First-principles data

1. fluorinated m-ZrO2(001) [7.5 bridging F nm⁻², 5.6 O nm⁻² → 2 F each], removal of one surface atom as ZrF4(g), cell area 1.07 nm²: r2SCAN+rVV10 (remark: not checked against measurements; an upper bound) energy required for removal at the least strongly held site found, any ligands being taken from the surface 3.69 eV
2. rearranged form of bare C54-TiSi2(001), after adsorbing 15.3 F per nm², removal of one surface atom as TiF4(g), 1.57 nm² cell: RPBE//r2SCAN+rVV10 (remark: not checked against measurements; a rebuilt layer, which a real surface needn't reach; an upper bound) energy required for removal at the least strongly held site found, any ligands being taken from the surface 1.85 eV
3. AlN(0001), with three F for every four top Al atoms, after replacing 2.0 N per nm² by 3 F each, removal of one surface atom as AlF3(g), cell area 1.00 nm²: rev-vdW-DF2//r2SCAN+rVV10 (remark: not checked against measurements; a rebuilt layer, which a real surface needn't reach; an upper bound; the polar slab has an unscreened field) energy required for removal at the least strongly held site found, any ligands being taken from the surface 3.33 eV
4. initially bare Al(100), after adsorbing 18.9 N per nm², removal of one surface atom as Al(g), 1.27 nm² cell: r2SCAN+rVV10 (remark: not checked against measurements; a rebuilt layer, which a real surface needn't reach; an upper bound) energy required for removal at the least strongly held site found, any ligands being taken from the surface 4.03 eV
5. F-covered GaAs(110) at a coverage of 4.4 F atoms/nm², starting from the clean surface, removal of one surface atom as AsF3(g), cell area 1.35 nm²: RPBE//r2SCAN+rVV10 (remark: not checked against measurements; a rebuilt layer, which a real surface needn't reach; an upper bound) energy required for removal at the least strongly held site found, any ligands being taken from the surface 2.85 eV
6. TiO2-terminated tetragonal SrTiO3(001), initially bare, with 5.0 O per nm² each replaced by 2 Cl, removal of one surface atom as SrCl2(g), cell area 1.21 nm²: r2SCAN+rVV10 (remark: not checked against measurements; a rebuilt layer, which a real surface needn't reach; an upper bound) energy required for removal at the least strongly held site found, any ligands being taken from the surface 5.42 eV
7. mono-H-terminated Ge(100)-(2×1) (one H bonded to each dimer atom) following adsorption of 1.6 HCl per nm², removal of one surface atom as GeH2(g), cell area 1.28 nm²: RPBE//r2SCAN+rVV10 (remark: not checked against measurements; a rebuilt layer, which a real surface needn't reach; an upper bound) energy required for removal at the least strongly held site found, any ligands being taken from the surface 2.67 eV
8. 4H-SiC(11-20) with 7.5 H per nm² adsorbed onto the initially bare surface, removal of one surface atom as SiH4(g), cell area 1.07 nm²: rev-vdW-DF2//r2SCAN+rVV10 (remark: not checked against measurements; an upper bound) energy required for removal at the least strongly held site found, any ligands being taken from the surface 6.85 eV
9. diamond(111), with one H on each top C atom, after replacing 18.3 H per nm² by F, removal of one surface atom as CF4(g), cell area 0.88 nm²: RPBE//r2SCAN+rVV10 (remark: not checked against measurements; an upper bound; its electronic state is in doubt) energy required for removal at the least strongly held site found, any ligands being taken from the surface 4.49 eV
10. initially unpassivated ruthenium (10-10) surface with chlorine adsorbed to an areal density of 8.7 atoms/nm², removal of one surface atom as RuCl4(g), cell area 0.92 nm²: RPBE//r2SCAN+rVV10 (remark: not checked against measurements; an upper bound; its electronic state is in doubt; r2SCAN+rVV10's magnetism here may be an artefact) energy required for removal at the least strongly held site found, any ligands being taken from the surface 5.58 eV
11. initially unpassivated gold (111) surface with fluorine adsorbed to an areal density of 27.5 atoms/nm², removal of one surface atom as AuF3(g), cell area 0.87 nm²: rev-vdW-DF2//r2SCAN+rVV10 (remark: not checked against measurements; a rebuilt layer, which a real surface needn't reach; an upper bound) energy required for removal at the least strongly held site found, any ligands being taken from the surface 2.40 eV
12. initially bare Si(100), with buckled dimers (p(2×2)), after adsorbing 1.7 I per nm², removal of one surface atom as SiI2(g), 1.18 nm² cell: RPBE//r2SCAN+rVV10 (remark: not checked against measurements; an upper bound) energy required for removal at the least strongly held site found, any ligands being taken from the surface 4.34 eV
13. initially bare wurtzite ZnO(10-10), after adsorbing 3.0 HCl per nm², removal of one surface atom as H2O(g), 1.34 nm² cell: RPBE//r2SCAN+rVV10 (remark: not checked against measurements; an upper bound) energy required for removal at the least strongly held site found, any ligands being taken from the surface 2.22 eV
14. initially unpassivated niobium (110) surface with iodine adsorbed to an areal density of 6.5 atoms/nm², removal of one surface atom as Nb(g), cell area 0.92 nm²: RPBE//r2SCAN+rVV10 (remark: not checked against measurements; an upper bound) energy required for removal at the least strongly held site found, any ligands being taken from the surface 7.38 eV
15. initially bare Ir(111), after adsorbing 11.8 O per nm², removal of one surface atom as IrO3(g), 0.76 nm² cell: RPBE//r2SCAN+rVV10 (remark: not checked against measurements; a rebuilt layer, which a real surface needn't reach; an upper bound) energy required for removal at the least strongly held site found, any ligands being taken from the surface 1.41 eV
16. H-covered NbN(100) at a coverage of 7.7 H atoms/nm², starting from the clean surface, removal of one surface atom as NH3(g), cell area 0.78 nm²: RPBE//r2SCAN+rVV10 (remark: not checked against measurements; a rebuilt layer, which a real surface needn't reach; an upper bound) energy required for removal at the least strongly held site found, any ligands being taken from the surface 0.81 eV
17. NiSi(010) (Pnma, b < a and b < c) with 10.6 S atoms per nm² adsorbed on the clean surface, removal of one surface atom as SiS(g), cell area 1.13 nm²: r2SCAN+rVV10 (remark: not checked against measurements; a rebuilt layer, which a real surface needn't reach; an upper bound; the starting surface has a lower form) energy required for removal at the least strongly held site found, any ligands being taken from the surface 3.34 eV
18. initially bare rutile GeO2(110), after adsorbing 1.9 HCl per nm², removal of one surface atom as H2O(g), 1.07 nm² cell: rev-vdW-DF2//r2SCAN+rVV10 (remark: not checked against measurements; an upper bound; sensitive to the slab's thickness) energy required for removal at the least strongly held site found, any ligands being taken from the surface 3.91 eV
19. Cl-covered In0.5Ga0.5As(110) at a coverage of 8.2 Cl atoms/nm², starting from the clean surface, removal of one surface atom as InCl3(g), cell area 1.46 nm²: HSE06//r2SCAN+rVV10 (remark: not checked against measurements; a rebuilt layer, which a real surface needn't reach; an upper bound; the alloy is an ordered stand-in) energy required for removal at the least strongly held site found, any ligands being taken from the surface 1.59 eV
20. rearranged form of α-cristobalite SiO2(101) with NH2, after adsorbing 0.6 HCl per nm², removal of one surface atom as H2O(g), 1.63 nm² cell: RPBE//r2SCAN+rVV10 (remark: not checked against measurements; an upper bound; the surface is metastable, as it has a lower form) energy required for removal at the least strongly held site found, any ligands being taken from the surface 3.88 eV
21. hexagonal La2O3(0001) with 7.5 HCl nm⁻² adsorbed on the initially clean surface, removal of one surface atom as H2O(g), cell area 1.20 nm²: r2SCAN+rVV10 (remark: not checked against measurements; a rebuilt layer, which a real surface needn't reach; an upper bound) energy required for removal at the least strongly held site found, any ligands being taken from the surface 1.88 eV
22. initially bare cubic TaN(100), after replacing 5.2 N per nm² by 3 F each, removal of one surface atom as NF3(g), 0.77 nm² cell: rev-vdW-DF2//r2SCAN+rVV10 (remark: not checked against measurements; a rebuilt layer, which a real surface needn't reach; an upper bound; its electronic state is in doubt; r2SCAN+rVV10's magnetism here may be an artefact; the slab may be too thin; the starting surface has a lower form) energy required for removal at the least strongly held site found, any ligands being taken from the surface 16.04 eV
23. I-covered TiN(100) at a coverage of 2.8 I atoms/nm², starting from the clean surface, removal of one surface atom as TiI(g), cell area 0.71 nm²: r2SCAN+rVV10 (remark: not checked against measurements; an upper bound) energy required for removal at the least strongly held site found, any ligands being taken from the surface 7.80 eV
24. rearranged clean β-Ga2O3(010) + 10.2 adsorbed HCl per nm², removal of one surface atom as GaCl3(g), cell area 1.37 nm²: rev-vdW-DF2//r2SCAN+rVV10 (remark: not checked against measurements; a rebuilt layer, which a real surface needn't reach; an upper bound) energy required for removal at the least strongly held site found, any ligands being taken from the surface 1.12 eV
25. ZrN(100), bare before modification, with each of 4.8 N per nm² replaced by 2 O, removal of one surface atom as Zr(g), cell area 0.84 nm²: r2SCAN+rVV10 (remark: not checked against measurements; a rebuilt layer, which a real surface needn't reach; an upper bound) energy required for removal at the least strongly held site found, any ligands being taken from the surface 7.31 eV
26. initially bare MgO(100) surface at HBr coverage of 8.5 nm⁻², removal of one surface atom as H2O(g), cell area 1.41 nm²: RPBE//r2SCAN+rVV10 (remark: not checked against measurements; a rebuilt layer, which a real surface needn't reach; an upper bound) energy required for removal at the least strongly held site found, any ligands being taken from the surface 1.91 eV
27. (10-10) surface of GaN, capped with one NH2 per top-layer Ga and one H per top-layer N, after uptake of 6.1 HCl per nm², removal of one surface atom as NH3(g), cell area 0.99 nm²: rev-vdW-DF2//r2SCAN+rVV10 (remark: not checked against measurements; an upper bound) energy required for removal at the least strongly held site found, any ligands being taken from the surface 0.64 eV
28. initially unpassivated palladium (111) surface with fluorine adsorbed to an areal density of 5.1 atoms/nm², removal of one surface atom as PdF2(g), cell area 0.79 nm²: RPBE//r2SCAN+rVV10 (remark: not checked against measurements; an upper bound; its electronic state is in doubt; r2SCAN+rVV10's magnetism here may be an artefact) energy required for removal at the least strongly held site found, any ligands being taken from the surface 2.29 eV
29. initially unpassivated molybdenum (100) surface with hydrogen adsorbed to an areal density of 1.3 atoms/nm², removal of one surface atom as Mo(g), cell area 0.79 nm²: r2SCAN+rVV10 (remark: not checked against measurements; an upper bound; r2SCAN+rVV10's magnetism here may be an artefact) energy required for removal at the least strongly held site found, any ligands being taken from the surface 6.42 eV
30. initially bare Rh(111), after adsorbing 12.1 O per nm², removal of one surface atom as RhO2(g), 0.75 nm² cell: r2SCAN+rVV10 (remark: not checked against measurements; a rebuilt layer, which a real surface needn't reach; an upper bound; r2SCAN+rVV10's magnetism here may be an artefact) energy required for removal at the least strongly held site found, any ligands being taken from the surface 6.57 eV
31. initially bare Si-Co-Si-trilayer-terminated CoSi2(111) after adsorption of 3.6 I per nm², removal of one surface atom as CoI(g), cell area 1.10 nm²: r2SCAN+rVV10 (remark: not checked against measurements; an upper bound) energy required for removal at the least strongly held site found, any ligands being taken from the surface 6.10 eV
32. fluorinated TiO2(anatase)(101), 5.2 terminal / 5.2 bridging F per nm², with 3.4 O per nm² replaced by 2 F each, removal of one surface atom as TiF4(g), cell area 1.16 nm²: RPBE//r2SCAN+rVV10 (remark: not checked against measurements; a rebuilt layer, which a real surface needn't reach; an upper bound) energy required for removal at the least strongly held site found, any ligands being taken from the surface 0.29 eV